DFT results

DFT (r2SCAN) predicts that antifluorite Li2O has an E_form of -1.98 eV atom⁻¹. In experiments on it, the formation enthalpy is -2.058 eV/atom (fluorite type, 298 K). r2SCAN+U+rVV10 predicts that tetragonal lead titanium oxide Pb2TiO3 (#123) has an E_form of -1.92 eV atom⁻¹. DFT (r2SCAN) predicts that triclinic zinc scandium fluoride Zn2ScF7 (#2) (without spin polarization) has an E_form of -3.24 eV atom⁻¹. DFT (r2SCAN) predicts that orthorhombic copper chromium sulfide CuCr3S5 (#33) has an E_form of -0.90 eV atom⁻¹. DFT (r2SCAN) predicts that trigonal gadolinium magnesium oxide Gd2MgO4 (#164) has an E_form of -3.44 eV atom⁻¹. DFT (r2SCAN) predicts that monoclinic cesium praseodymium nitride Cs3PrN2 (#12) has an E_form of -0.44 eV atom⁻¹. r2SCAN+rVV10 predicts that monoclinic cobalt scandium selenide Co2Sc2Se5 (#12) has an E_form of -1.09 eV atom⁻¹. DFT (r2SCAN) predicts that InThMo2N5 (P4/nmm) has an E_form of -0.55 eV atom⁻¹. r2SCAN+rVV10 predicts that orthorhombic PdGeAs2 (#60) (without spin polarization) has an E_form of -0.23 eV atom⁻¹. DFT (r2SCAN) gives rhombohedral CaBi2TeSe3 (#160) an E_form of -0.93 eV atom⁻¹. r2SCAN+rVV10 gives monoclinic tantalum tungsten sulfide TaWS5 (#11) (without spin polarization) an E_form of -0.91 eV atom⁻¹. DFT (r2SCAN) predicts that orthorhombic indium titanium nitride In3Ti2N5 (#36) has an E_form of -0.61 eV atom⁻¹. DFT (r2SCAN) predicts that tetragonal cobalt palladium thallium hydride CoPd2TlH (#123) (without spin polarization) has an E_form of 0.12 eV atom⁻¹. DFT (r2SCAN) predicts that monoclinic iron tantalum oxide FeTaO4 (#8) has an E_form of -2.35 eV atom⁻¹. DFT (r2SCAN) predicts that monoclinic K2VO(SeO4)2 (#9) has an E_form of -1.52 eV atom⁻¹. hybrid DFT (HSE06) gives cubic indium gallium arsenide InGa7As8 (#216) an E_form of -0.42 eV atom⁻¹. DFT (r2SCAN) predicts that hexagonal lutetium iron boride LuFe4B (#191) has an E_form of -0.19 eV atom⁻¹. r2SCAN+rVV10 predicts that trigonal bismuth niobium selenide BiNbSe4 (#143) has an E_form of -0.66 eV atom⁻¹. DFT (PBEsol) predicts that monoclinic indium germanide In2Ge (#11) has an E_form of 0.03 eV atom⁻¹. r2SCAN+rVV10 predicts that triclinic nickel gold sulfide NiAu4S3 (#1) has an E_form of -0.06 eV atom⁻¹. r2SCAN+rVV10 gives monoclinic titanium tin oxide Ti2SnO5 (#14) an E_form of -2.87 eV atom⁻¹. r2SCAN+U gives CaLa3Mn2TiNbO12 (P21) an E_form of -3.30 eV atom⁻¹. r2SCAN+rVV10 predicts that monoclinic bismuth tin chloride BiSnCl5 (#14) has an E_form of -1.21 eV atom⁻¹. DFT (r2SCAN) predicts that TiRu3B2 (Cm) has an E_form of -0.56 eV atom⁻¹. DFT (r2SCAN) gives ScRuSn2 (P4/nmm) an E_form of -0.42 eV atom⁻¹. DFT (r2SCAN) predicts that MnRu7Si8 (R3) has an E_form of -0.63 eV atom⁻¹. DFT (r2SCAN) predicts that MgInZrN3 (P63mc) has an E_form of -1.00 eV atom⁻¹. DFT (r2SCAN) predicts that orthorhombic Rb2AgO(NO3) (#25) has an E_form of -0.91 eV atom⁻¹. DFT (r2SCAN) gives monoclinic Zr-Ir-Sn compound Zr2IrSn (#12) an E_form of -0.77 eV atom⁻¹. DFT (r2SCAN) gives monoclinic Ge2B2O7 (#12) an E_form of -2.00 eV atom⁻¹. r2SCANh predicts that GaAlO3 (Pna21) has an E_form of -2.71 eV atom⁻¹. DFT (r2SCAN) gives orthorhombic Ni-Pd-In compound NiPd5In2 (#65) an E_form of -0.41 eV atom⁻¹.